First-principles data

## a-In–Ga–Zn–O with cation ratio In:Ga:Zn = 2:1:1, O atom (bonded to 2 In and 1 Ga; 3.13 Å from the defect) at an O vacancy (charge 0; the missing O was bonded to 1 In and 2 Ga; nearest metals In at 1.5 Å, Ga at 1.7 Å, Ga at 2.8 Å, Zn at 3.2 Å and Zn at 3.3 Å)
r2SCAN results
remark: not checked against measurements; a learned potential made the glass; with the core hole its sign may differ
O 1s binding energy shift in the initial-state approximation, relative to the O mean in the pristine film: 0.16 eV
initial-state O 1s core-level binding energy shift relative to the same atom in the defect-free structure: -0.15 eV

## HfCl4/α-Al2O3(0001) adsorption system, bare surface, coverage 0.73 per nm², intact
r2SCAN+rVV10 results
remark: at best metastable, as a reacted form is lower in r2SCAN+rVV10
deformation energy of the surface: 2.79 eV
molecular deformation energy on adsorption: 4.33 eV
interaction energy between the deformed adsorbate and the deformed surface: -11.49 eV
E_ads,nl (nonlocal dispersion part of the adsorption energy): -0.63 eV
adsorption-induced change in zero-point energy: 0.05 eV
highest harmonic vibrational frequency of the adsorbate: 369 cm⁻¹

## 1L-MoS2/1L-WS2/1L-MoS2 (AbA CaC AcA from the bottom), sites lettered from the bottom, anions in capitals, strained to a common lattice
r2SCAN+rVV10 results
remark: not checked against measurements
zone-center VBM energy with the top-side vacuum level set to zero: -5.476 eV
share of the VBM partial charge density in layer 1 from the bottom: 21 %
share of the VBM partial charge density in layer 2 from the bottom: 63 %
share of the VBM partial charge density in layer 3 from the bottom: 15 %
CBM energy at the K point referenced to the top-surface vacuum level: -4.387 eV
fraction of the CBM state localized on layer 1 from the bottom: 0.00 %

## 4H-SiC, interstitial F atom, 4H polytype, charge -1, no free-carrier scattering, 1e20 defects/cm³, averaged over directions
HSE06 (partly with r2SCAN force constants) + T-matrix and Boltzmann transport results
remark: the same calculation in r2SCAN missed its lab check on dopants that give free carriers; the defect's scattering is probably a little low; from a small supercell, whose images affect the defect strongly
LTC at 300 K with a 20 nm boundary MFP: 28.1 W m⁻¹ K⁻¹
LTC at 300 K with a 100 nm boundary MFP: 69.3 W m⁻¹ K⁻¹
LTC at 300 K with a 1000 nm boundary MFP: 157 W m⁻¹ K⁻¹